First-principles data

PBEsol predicts that L12 Ni3Si (-1% uniaxial strain parallel to [110]) has a min. optical phonon freq. at Γ (imag. as negative) of 208.7 cm⁻¹.
PET-OMat-S (machine-learned potential) gives Cd3Hg2Se5 in R3m, No. 160 a min. optical phonon freq. at Γ (imag. as negative) of 18.42 cm⁻¹.
r²SCAN predicts that Lu2InBiO6 in R3, No. 146 has a min. optical phonon freq. at Γ (imag. as negative) of 97.24 cm⁻¹, a ⟨ε∞⟩ of 4.796, a static refractive index n(0) averaged over directions of 2.190 and an optical anisotropy Δn (ne − no) of -0.046.
PET-OMAD-S (machine-learned potential) gives KInS3 in Cmc21, No. 36 a min. optical phonon freq. at Γ (imag. as negative) of -42.18 cm⁻¹.